Q: What does RPBE//r2SCAN+rVV10 give for the etch step H2O2(g) → H2O (near the surface, with no covalent bond to it) + O (on the site's own Ge and its neighbour Si), with the surface's Ge-Si (the named bond) parted (the first reaction of H2O2 near the Ge-Si dimer bond of (*Si)2(*SiH)GeH) on Si₀.₅Ge₀.₅(100)-(2×1) with one H per dimer atom (initial Si site coordination: 1 H at 1.49 Å + 3 Ge at 2.38/2.39/2.44 Å, A_cell = 1.22 nm²) (remark: not checked against measurements; one random arrangement of the alloy)?
A: The energy of adsorption before the reaction step (negative if bound) is 0.09 eV and the reaction energy with the separated reactants as the zero of energy is -3.91 eV.

Task: estimate the r2SCAN meta-GGA result for an O atom (bonded to 2 In and 1 Ga at 1.88 to 2.35 Å) in a-InGaZnO₄ model prepared by cooling at 3 K/ps (quenched structure 3, no defects) (remark: such values missed their lab check; a learned potential made the glass; the sign means little, as η is near 1).
Answer: nuclear quadrupole coupling constant C_Q of ¹⁷O 4.44 MHz and asymmetry ηQ of the quadrupole coupling tensor 0.94

Q: What does RPBE on r2SCAN+rVV10 geometries give for a shorted capacitor of polar (Pca21) Hf0.5Zr0.5O2 (001) between Mo(110) electrodes (8 cation planes thick, ordered alloy, bcc Mo strained to fit the film, abrupt single-domain model, polarization counted from cubic fluorite, polarized from bottom to top, with one O vacancy between cation planes 4 and 5 from the bottom, on a site that is fourfold in the bulk, one per 79 Å², neutral cell) (remark: not checked against measurements)?
A: The formation energy of a vacancy with respect to O₂ at 0 K, without correction is 5.57 eV.

Q: What does r2SCAN+rVV10 give for brookite TiO₂(001) (Pbca, free-standing slab, 6 cation layers) (Miller indices referred to a 9.2 × 5.4 × 5.1 Å cell, under -2% biaxial strain, clean surfaces) (remark: not checked against measurements; the k-mesh can miss a band edge)?
A: The average ionization potential of the two surfaces is 7.24 eV, the mean electron affinity of the two faces is 4.82 eV and the calculated band gap (counting any surface states) is 2.4 eV.

Q: What does r2SCAN meta-GGA give for an extra Ba atom in hydrogenated amorphous silicon carbonitride (SiCN:H) with 39% H (charge 0, mean over cells) (remark: not checked against measurements; the glass is a bond-switching model)?
A: The Em for migration 10 Å away from the lowest-energy site is 2.42 eV.

Task: estimate the r2SCAN-D4//ωB97X-D3(BJ) result for the gas-phase ion-pair formation e⁻ + EtC≡CEt → CH3CH2CCCH2⁺ + CH3⁻ + e⁻ (parent molecule: 3-hexyne) (remark: not checked against measurements).
Answer: reaction threshold energy from thermochemistry at 0 K 10.72 eV

Task: estimate the HSE06-D3(BJ)//r2SCAN+rVV10 result for the reaction SiH3(g) + Cl* → SiH3Cl(g) (abstraction by a radical) at a surface Si atom that is rebonded to a step on Cl-terminated Si(001)-(2×1) with rebonded SB steps (4.73 nm² slab cell) (remark: not checked against measurements; an electron probably moves on adsorption; its electronic state is in doubt; the surface has already gained unpaired spins).
Answer: energy of adsorption before reaction, with negative values for bound states -0.86 eV

Q: What does r2SCAN + defect scattering theory give for niobium disilicide [P6₂22, No. 180] (remark: not checked against measurements; this defect holds the excess only above a site fraction of about 3e-14 at 400 °C)?
A: The residual resistivity per at.% excess Nb in the dilute limit, with Nb_Si antisite defects is 56.9 uOhm cm.

Task: estimate the transition-state theory on rev-vdW-DF2//r2SCAN+rVV10 (no better than guessing on published processes) result for the initial uptake of (cyclopentadienyl)tris(dimethylamido)hafnium after the inhibitor trimethoxy(propyl)silane (100 Pa; a full layer wherever it stays) on pristine Cu(111) compared to a-SiO₂ with a surface OH density of 4.1 per nm² (precursor partial pressure 10 Pa) (remark: this method missed its lab check on sticking probabilities; first steps on ideal surfaces, not a film's selectivity; one patch of a glass that a learned potential made; the slab has a lower form; this approach missed its lab check on selectivity; uptake on Cu(111) may be too high).
Answer: log10 of the ratio of the uptake rate on Cu(111) to that on SiO₂ at 150 °C -1.6, log10 of the ratio of the uptake rate on Cu(111) to that on SiO₂ at 250 °C -2.5 and log10 of the ratio of the uptake rate on Cu(111) to that on SiO₂ at 350 °C -3.1

Task: estimate the HSE06 on r2SCAN geometries result for a Zn atom (bonded to 4 O; 3.30 Å from the defect) at an O vacancy holding one H (charge +1; as H on metal; the missing O was bonded to 2 In and 2 Zn; nearest metals Zn at 1.7 Å, In at 2.5 Å, In at 2.7 Å, Zn at 2.8 Å and Ga at 3.1 Å) in amorphous 5:1:3 indium-gallium-zinc oxide (remark: such values missed their lab check; a learned potential made the glass; includes a lasting rearrangement of the glass).
Answer: ⁶⁷Zn C_Q -23.3 MHz

Task: estimate the rev-vdW-DF2 with HSE06 band edges result for interstitial Ta in β-Ga2O3 [C2/m] (with the pure elements as reservoirs) (remark: a lower state may be missing; an unsure finite-size correction; not checked against measurements).
Answer: ΔHf (EF = E_VBM + Eg/2) -1.38 eV and thermodynamically stable charge state at EF = E_VBM + Eg/2 5 e

Task: estimate the ωB97M-V//ωB97X-D3(BJ) result for the removal of one hydrogen atom from an isolated GeHF₂ molecule to leave GeF₂ (remark: not checked against measurements).
Answer: BDE at 0 K 0.93 eV